Task: estimate the PBE+D3(BJ) result for monoclinic Sn$_2$SSe$_3$ (Pm, monoclinic) (+0.8% uniaxial strain parallel to [001]).
Answer: energy relative to the unstrained cell 0.431 meV/atom and uniaxial stress, positive in tension 0.754 GPa

Task: estimate the DFT (LDA) result for perovskite-type YRh$_3$B.
Answer: formation energy -0.79 eV per atom

Task: estimate the PET-MAD-S 1.6 (machine-learned potential) result for tetragonal K$_2$ClF (P4/mmm, tetragonal).
Answer: lowest optical phonon at the zone centre (negative if imaginary) -69.13 cm⁻¹

Task: estimate the HSE06@PBE result for hexagonal carbon dioxide (CO$_2$) (P6$_2$22, hexagonal) (at p = 9 GPa).
Answer: calculated band gap 8.90 eV